rev-vdW-DF2//r2SCAN+rVV10 gives the reaction Ru(EtCp)(dmpd) → C14H19Ru* + H* (by C-H scission; Ru(EtCp)(dmpd) = (2,4-dimethylpentadienyl)(ethylcyclopentadienyl)ruthenium) at a full inhibitor layer of pyridine (bound by pyridine → pyridine*; 2.5 per nm²) on bare Ru(0001) surface (1.57 nm² of surface per supercell) (remark: not checked against measurements) a ΔETS (vs. separated reactants) of 1.27 eV, a transition-state energy relative to the adsorbed state of 2.02 eV, an inhibitor-induced shift in transition-state energy (inhibited minus uninhibited surface, each at its best site) of 2.44 eV and a reaction energy to the adsorbed products, relative to the separated reactants of 0.78 eV.
r2SCAN meta-GGA gives a Ga atom (bonded to 4 O at 1.82 to 1.90 Å) (the higher in coupling of 2 such) in amorphous Ga2O3 (quenched sample no. 1, free of defects) (remark: such values missed their lab check; a learned potential made the glass) a C_Q(⁷¹Ga) of 16.9 MHz and an EFG tensor asymmetry of 0.80.